## stannite Cu2CdGeSe4 (I-42m)
r²SCAN results
cell volume per atom: 23.1 Å3/atom

## orthorhombic Sr₂ZrTiO₆ (Amm2), 4 GPa
PW91 results
calculated minimum direct band gap: 2.958 eV

## LuVIn (Fmm2), +0.75% biaxial strain in the (010) plane
GGA-PBEsol results
cell volume per atom: 20.8 Å3/atom

## monoclinic ordered Ge₀.₂₅Si₀.₇₅O₂ (C2)
GGA-PBEsol results
cell volume per atom: 14.8 Å3/atom

## gamma-TiAl (P4/mmm)
EAM (force field) results
total energy with respect to the CuPt structure type: -99.37 meV/atom

## cubic V (Im3̄m)
CHGNet 0.3.0 (machine-learned potential) results
polycrystalline longitudinal elastic wave velocity v_l: 5.967 km s⁻¹
polycrystalline transverse sound velocity: 2.734 km s⁻¹
Debye temperature from elastic constants: 385.7 K
experiment: longitudinal speed of sound 6.027 km/s (298 K, quasi-isotropic), transverse speed of sound 2780 m/s, or 2.78 km/s (bcc), Debye temperature 380 K (bcc, calorimetric)

## tetragonal SnCuO₂ (P4mm), at the lattice parameters of SnCdO₂
LDA results
mean Fermi velocity ⟨v_F⟩: 2.696 10⁵ m/s

## tetragonal LaNi₂P₂ (I4/mmm), uniaxial [110] strain of +1%
PET-MAD-S 1.6 (machine-learned potential) results
remark: doubtful: it relaxed to a cell whose proportions differ from the given one's by over 8%
elastic strain energy: 0.643 meV/atom
uniaxial stress (tension positive): 1.348 GPa

## rhombohedral LaLuAl₂O₆ (R32)
GGA-PBEsol results
calculated energy gap: 4.83 eV

## orthorhombic W₅Mo₂ (Fmmm)
GGA-PBEsol results
cell volume per atom: 15.6 Å3/atom

## trigonal CaZnO₂ (P3m1)
GW (G₀W₀@PBE) results
calculated minimum direct band gap: 2.873 eV

## HfZr2SiO8 (Cmm2)
HSEsol results
calculated minimum direct band gap: 4.055 eV

## PbSiC2 (P3m1), P3m1 order with 12% unlike pairs
GGA-PBE results
calculated density: 7.456 g/cm³
mean nearest-neighbour distance: 2.031 Å
cell parameter a: 3.419 Å
unit cell dimension c: 22.82 Å

## rhombohedral Al₇As₂Sb₅ (R3m)
GGA-PBE results
calculated density: 3.971 g/cm³
mean nearest-neighbour distance: 2.603 Å
cell parameter a: 4.309 Å
unit cell dimension c: 73.91 Å
mean Al-site bond distance (CN = 4): 2.640 Å

## trigonal VSnS₂Se₂ (P3m1), +0.75% biaxial strain parallel to (0001)
PBE+D3(BJ) results
magnetic moment: 0.17 μ_B/atom

## hexagonal Zr₂SnO₃ (P6̄m2)
GGA-PBEsol results
density of states within about 0.2 eV of the Fermi energy: 0.522 states/eV per atom

## hcp Mg (P6₃/mmc), +1% biaxial strain parallel to (0001)
PET-OMAD-S (machine-learned potential) results
elastic strain energy: 1.043 meV/atom
mean biaxial stress (tension positive): 0.729 GPa

## monoclinic VBrCl (Cm), 2 GPa
PBE+D3(BJ) results
calculated energy gap: 1.23 eV

## tetragonal Ga₂AlP₃ (I4̄m2), +0.75% biaxial strain parallel to (001)
PBE+D4 results
calculated minimum direct band gap: 1.706 eV

## orthorhombic WMo₂VS₈ (Pmm2)
PET-OMat-S (machine-learned potential) results
remark: doubtful: it includes the strain energy of another functional's geometry
ΔE_f: -0.86 eV/atom

## orthorhombic NbW₃ (Cmmm)
GGA-PBE results
density of states within about 0.2 eV of the Fermi energy: 0.407 states/eV per atom
mean Fermi velocity ⟨v_F⟩: 7.491 10⁵ m/s

## Gd2Cu2Ga (Cmce)
PBE+U results
cell volume per atom: 20.6 Å3/atom

## trigonal TiSSe (P3m1), at the lattice parameters of ZrSSe
LDA results
calculated energy gap: 0.15 eV

## orthorhombic ordered In₀.₅Ga₀.₅Sb (C222)
GGA-PBEsol results
ΔE_f: 0.00 eV/atom

## Si3C2Ge (I-4m2)
revPBE results
ΔE_f: 0.35 eV/atom

## tetragonal CoNiIn₂ (P4/mmm), +1% biaxial strain parallel to (100)
LDA results
density of states within about 0.2 eV of the Fermi energy: 0.639 states/eV per atom
mean Fermi velocity ⟨v_F⟩: 4.096 10⁵ m/s
spin polarization near the Fermi level: -0.52 %
max. atomic spin moment m_s: 0.392 Bohr magnetons
elastic strain energy: 1.044 meV/atom
mean biaxial stress (tension positive): 1.285 GPa

## cubic HgY (Pm3̄m)
GGA-PBEsol results
calculated energy gap: 0.00 eV

## hexagonal BaNi₄PbSi₂ (P6̄m2)
r²SCAN results
calculated energy gap: 0.00 eV

## Fe3Co3Pd2Ni4 (Cm)
GGA-PBEsol results
cell parameter a: 4.365 Å
cell parameter along the b axis: 7.592 Å
unit cell dimension c: 8.397 Å
calculated density: 9.616 g/cm³
mean nearest-neighbour distance: 2.479 Å
conventional-cell β: 100.6 °

## Ga2PSb (P4/mmm)
GGA-PBEsol results
calculated density: 6.047 g/cm³
mean nearest-neighbour distance: 2.705 Å
cell parameter a: 3.851 Å
unit cell dimension c: 5.409 Å
mean Ga-site bond distance (CN = 6): 2.717 Å

## tetragonal IrCuAl₂ (P4/mmm), (100)-plane biaxial strain: -3%, cell clamped out of plane
GGA-PBE results
density of states within about 0.2 eV of the Fermi energy: 0.275 states/eV per atom
mean biaxial stress (tension positive): -13.01 GPa

## tetragonal FeCo₆Pt₇ (P4/mmm), -1% biaxial strain parallel to (001)
GGA-PBE results
density of states within about 0.4 eV of the Fermi energy: 1.102 states/eV per atom
spin polarization near the Fermi level: -57.97 %
max. atomic spin moment m_s: 2.959 Bohr magnetons
elastic strain energy: 2.798 meV/atom
mean biaxial stress (tension positive): -3.472 GPa